{"compound": "Th3Ni4Si4", "space_group": "Immm", "method": "r²SCAN", "bare intraband plasma frequency ħω_p [eV]": 3.18, "lowest principal unscreened plasma frequency [eV]": 2.95, "ħω of the lowest plasmon [eV]": 15.82, "fraction of incident sunlight absorbed by an opaque specimen [%]": 47, "T_vis of a 10 nm film [%]": 27, "bandwidth of hyperbolic dispersion [eV]": 0.00}